| Formula | System | Functional | Result |
|---|---|---|---|
| gas-phase reaction of TaCl5 with CH3C(O)OH to form Ta(CH3C(O)O)Cl4 by proton transfer and HCl elimination | - | ωB97X-D3(BJ) | length of the first reactant's tantalum–chlorine bond undergoing reaction 2.27 angstrom; Ta–Cl Mayer bond order in the first reactant (reacting bond) 1.22; Hirshfeld partial charge on the Ta atom of the first reactant 0.61 e; R_H–O (reacting bond in reactant 2) 0.97 angstrom; MBO of the reacting H–O bond in reactant 2 0.95 |
| gas-phase adduct of Ta(CH3)3Cl2 with SiH3N(CH3)2 preceding ligand exchange to Ta(N(CH3)2)(CH3)3Cl and SiH3Cl | spin multiplicity 1 | ωB97X-D3(BJ) | Ta–Cl separation for the bond that undergoes scission in the reaction 2.35 angstrom; Mayer bond order of the Ta–Cl bond broken in the reaction 1.10; Si–N separation for the bond that undergoes scission in the reaction 1.78 angstrom; Mayer bond order of the Si–N bond broken in the reaction 0.92; r_Ta–N (bond formed during the reaction) 2.66 angstrom; Ta–N Mayer BO (bond made in the reaction) 0.22 |
| homogeneous gas-phase protolytic reaction between TaBr4Cl and HCl producing TaBr3Cl2 and HBr | - | ωB97X-D3(BJ) | newly formed Ta–Cl bond distance in product 1 2.31 angstrom; MBO of the newly formed Ta–Cl bond in product 1 1.17; Hirshfeld atomic charge of tantalum in product 1 0.52 e; distance between the newly bonded H and Br atoms in the second product 1.42 angstrom; MBO of the newly formed H–Br bond in product 2 0.99 |